Computed values

## Ca-Ag-In compound CaAg2In (space group Fm-3m, #225)
TPSS results
V/N: 21.4 Å³ per atom

## BaMg2SeS2 (space group Immm)
PET-OMat-S+D3(BJ) (machine-learned potential) results
remark: without LO-TO splitting
highest Γ-point phonon frequency: 315 cm⁻¹

## CsAgH4N2 (space group Pm)
GGA-PBEsol results
V/N: 13.4 Å³ per atom

## chalcopyrite zinc germanium arsenide, +3.6% biaxial strain in the (001) plane, other dimensions held
PET-OMAD-S (machine-learned potential) results
strain energy: 24.58 meV atom⁻¹
average in-plane stress (σxx + σyy)/2 (tensile > 0): 4.523 GPa

## B2 PdIn, -1.6% uniaxial strain along [110]
GGA-PBEsol results
lowest zone-centre optic mode frequency (negative when imaginary): 138.1 cm⁻¹

## zinc-blende boron nitride, +2.4% uniaxial strain along [001]
r²SCAN results
calculated band gap: 4.71 eV
experimental value: unstrained BN (zincblende, F-43m): band gap 6.4 eV (300 K)

## Pt-Cu-Al compound PtCuAl6 (space group P4/mmm, #123)
rSCAN results
N(E) within ~0.2 eV of EF: 0.370 states/eV per atom

## Ag5H4F (space group C2/m)
r²SCAN results
ΔEf: -0.02 eV/atom

## indium tin iodide In2SnI4 (space group C2/m, #12)
GGA-PBEsol results
remark: doubtful: the cell's symmetry or starting geometry may have kept it from a lower structure
V/N: 42.8 Å³ per atom

## 1T-germanium(IV) sulfide
r²SCAN+D3(BJ) results
density: 3.861 g/cm³
mean NN distance: 2.401 angstrom
unit-cell edge length a: 3.405 angstrom
cell parameter along the c axis: 5.859 angstrom
shortest Ge nearest-neighbor distance: 2.401 angstrom
experimental value: GeS2 (orthorhombic, Fdd2): density 2.94 g/cm³ (single crystal)

## MgTaPt2 (space group P4/mmm)
r²SCAN results
ΔEf: -0.80 eV/atom

## α-magnesium sesquicarbide, -1.2% biaxial strain in the (001) plane
DFT-LDA results
remark: without LO-TO splitting
highest Γ-point phonon frequency: 1793 cm⁻¹

## Ba-Mg-In compound BaMgIn2 (space group Fm-3m, #225)
DFT-LDA results
V/N: 27.6 Å³ per atom

## C1 Ge13 (space group I-4m2, #119), +2% biaxial strain in the (001) plane
PET-OMAD-S (machine-learned potential) results
lowest zone-centre optic mode frequency (negative when imaginary): 47.24 cm⁻¹

## Zr2SbP (space group P63/mmc)
r²SCAN results
N(E) within ~0.2 eV of EF: 0.248 states/eV per atom

## RbTlCuAuI4 (space group C2), -0.5% uniaxial strain along [100]
GGA-PBEsol results
strain energy: 0.061 meV atom⁻¹
uniaxial tensile stress (negative in compression): -0.110 GPa